DFT results

HgK2GeSe4 (space group I-42m, no. 121), I dopant on a Se site, 1 of 16 replaced
functional: PET-OMat-S (machine-learned potential)
substitutional energy: 0.12 eV

Ni5Ba6O15 (space group R32, no. 155), Au dopant on a Ni site (site 2 of 3), 1 of 5 replaced
functional: HSE06
remark: doubtful: it includes the strain energy of another functional's geometry
substitutional energy: 3.22 eV

GaCuHf4C2 (space group P-6m2, no. 187), Zn dopant on a Cu site, 1 of 4 replaced
functional: LDA
remark: doubtful: it includes the strain energy of another functional's geometry
substitutional energy: -0.33 eV

D022 VAl3 (space group I4/mmm), Re substituting for V, 1 in 9
functional: PET-OMat-S (machine-learned potential)
substitutional energy: 0.27 eV

Hf2S (space group P63/mmc), Mn substituting for Hf, 1 in 16
functional: optPBE-vdW
remark: doubtful: it includes the strain energy of another functional's geometry
substitutional energy: 2.61 eV

InPtF6 (space group C2/m, no. 12), Sn dopant on an In site, 1 of 4 replaced
functional: MACE-MPA-0 (machine-learned potential)
remark: doubtful: it includes the strain energy of another functional's geometry
substitutional energy: 0.56 eV

SnMg2SrSi (space group I4mm, no. 107), Ga dopant on a Sn site, 1 of 5 replaced
functional: r2SCAN+SOC
substitutional energy: 0.11 eV

CdHg2S2Se (space group C2), Sb substituting for Se, 1 in 4
functional: HSE06+D3(BJ)
remark: doubtful: it includes the strain energy of another functional's geometry
substitutional energy: 1.58 eV

SnMnCs2Te4 (space group P-1, no. 2), Fe dopant on a Mn site, 1 of 4 replaced
functional: r2SCAN+rVV10
remark: doubtful: it includes the strain energy of another functional's geometry
substitutional energy: 1.37 eV

Ni3Ta2 (space group P4/nmm, no. 129), vanadium dopant on a Ta site (10-fold site), 1 of 16 replaced
functional: r2SCAN
substitutional energy: 0.50 eV

Ge13SiC2 (space group P1), Sb substituting for Ge (site 2 of 13), 1 in 26
functional: PET-OMAD-S (machine-learned potential)
remark: doubtful: the cell isn't fully relaxed
substitutional energy: 0.52 eV

pyrochlore Mn2Sb2O7, S dopant on an O site (4-fold site), 1 of 28 replaced
functional: PBEsol
remark: not the ground state
substitutional energy: 0.86 eV

HfZrMoRh (space group P4mm), Pd substituting for Rh, 1 in 8
functional: MACE-MPA-0 (machine-learned potential)
substitutional energy: 0.24 eV

ordered ScSe0.5S0.5 (space group P6_3/mmc, no. 194), P dopant on a Se site, 1 of 8 replaced
functional: MS-B86bl
remark: doubtful: it includes the strain energy of another functional's geometry
substitutional energy: 0.13 eV

Hf2Ti2S5Se3 (space group P3m1), Nb substituting for Hf (site 1 of 2), 1 in 8
functional: r2SCAN+D3(BJ)-ATM
substitutional energy: 1.95 eV

Al3Fe4B2 (space group P4/mmm, no. 123), Sn dopant on an Al site (next to 2 Al, 4 B and 8 Fe), 1 of 12 replaced
functional: OFR2
remark: doubtful: it includes the strain energy of another functional's geometry
substitutional energy: 3.33 eV